First-principles data

[r2SCAN+rVV10] free-standing (001) slab of antipolar orthorhombic (Pbca) Hf0.5Zr0.5O2 with 6 cation layers, indexed on a 10.0 × 5.2 × 5.1 Å cell, Hf and Zr in alternate planes, bare, doped with 1 La for Hf and 1 interstitial H per 53 Å² cell, dopants in the second cation layer (remark: not checked against measurements): average effective coordination number of La = 6.5, mean lanthanum bond length ⟨d⟩ = 2.460 Å, average Bader charge of La = 2.19 e, closest La···H contact distance = 3.21 Å, mean change in the vectors of bonds distant from the dopant sites = 0.03 Å